DFT results

[HSE06] c-boron nitride, O-C pair (O_N–C_B), charge -1, spin 1/2, about Cs symmetry, nucleus: B with 4 N at 1.52 to 1.59 Å, 2.11 Å from the atom with the most spin, mean of 2 alike (remark: in a test radical the isotropic part was over 25% off the all-electron value): isotropic ¹¹B hyperfine coupling constant = 10.9 MHz, dipolar hyperfine coupling T of ¹¹B (A∥ = a_iso + 2T) = 1.07 MHz